Calculated properties

| Crystal | Symmetry | Case | Functional | Remark | Result |
|---|---|---|---|---|---|
| In8Sn3 | C2/m | (100) surface, 15.3 Å film | r2SCAN | doubtful: the cells may differ in a second way, such as a distortion that only some of them made, so their differences needn't come from the stated change | geometric slab thickness excluding atomic radii 14.16 Å |
| potassium gold chloride (KAuCl2) | C2/m | (100) surface plane, film thickness 12.2 Å | PBEsol | doubtful | geometric slab thickness excluding atomic radii 9.982 Å |
| barium gallium tin hydride (BaGaSnH) | P3m1 | (11-20) surface plane, film thickness 4.5 Å | r2SCAN | - | geometric slab thickness excluding atomic radii 4.358 Å; minimum nearest-neighbour distance 1.644 Å |
| strontium osmium hydride (Sr2OsH6) | Fm-3m | (110) surface plane, film thickness 8.0 Å | HSE06 | - | geometric slab thickness excluding atomic radii 7.602 Å; minimum nearest-neighbour distance 1.722 Å |
| NaHF2(001) surface | Pnnm | film thickness 6.9 Å | HSE06 | - | geometric slab thickness excluding atomic radii 5.298 Å; minimum nearest-neighbour distance 1.133 Å |
| K2HOBr(100) surface | P2_1/m | film thickness 19.0 Å | HSE06 | - | geometric slab thickness excluding atomic radii 16.91 Å; minimum nearest-neighbour distance 0.961 Å |
| LiF2H(10-10) surface | R-3m | film thickness 5.2 Å | HSE06 | - | geometric slab thickness excluding atomic radii 5.019 Å; minimum nearest-neighbour distance 1.032 Å |
| CsHSe(11-20) surface | R3m | film thickness 16.8 Å | PBEsol | - | geometric slab thickness excluding atomic radii 14.58 Å; minimum nearest-neighbour distance 1.484 Å |
| SrHN(001) surface | Cmcm | film thickness 8.1 Å | HSE06 | - | geometric slab thickness excluding atomic radii 7.097 Å; minimum nearest-neighbour distance 1.033 Å |